First-principles data

When Al2NbPt (#123) (uniaxially strained by +1.5% along [001]) is calculated with optB88-vdW, the volume is 16 Å³ per atom. When PbSc2GeO6 (R3) is calculated with r²SCAN, the mass density is 6.288 g/cc, the average distance from each atom to its closest neighbor is 1.996 Å, the lattice parameter along the a axis is 5.390 Å, the unit-cell parameter c is 14.66 Å and the average nearest-neighbor distance at the 6-coordinate Ge site is 1.928 Å. When CsKS (#131) is calculated with PET-OMAD-S (machine-learned potential), the formation energy is -1.0 eV atom⁻¹. We ran r²SCAN on MoCu3 (Pmm2) and found that its volume is 13 Å³ per atom.